Computed values

rock-salt TiC [Fm-3m]
functional: DFT (PBE)
density of states within about 0.2 eV of the Fermi energy: 0.150 states/eV per atom
arithmetic mean of the Voigt and Reuss shear moduli: 179.4 GPa
isotropic Young's modulus in the Voigt–Reuss–Hill (VRH) scheme: 434.4 GPa
C$_{11}$: 512.8 GPa
C$_{12}$: 118.6 GPa
C$_{44}$: 168.5 GPa
experiment: shear modulus = 193 GPa (298 K), Young's modulus = 462 GPa (298 K), C11 = 513 GPa (halite, single crystal), C12 = 110 GPa (single crystal), C44 = 175 GPa (NaCl structure)

HfZrC$_{2}$ [P4/mmm], uniaxial strain ∥ [001]: -3.6%
functional: r2SCAN meta-GGA
density of states within about 0.2 eV of the Fermi energy: 0.116 states/eV per atom
strain energy per atom: 27.12 meV atom⁻¹
uniaxial stress (+ tensile, − compressive): -19.87 GPa

Ga$_{3}$AlN$_{2}$AsP [Cm], (010) in-plane biaxial strain of -0.75%
functional: vdW-DF-cx
remark: doubtful
density of states within about 0.2 eV of the Fermi energy: 0.077 states/eV per atom

Hf3CN [R-3]
functional: DFT (PBEsol)
density of states within about 0.2 eV of the Fermi energy: 0.650 states/eV per atom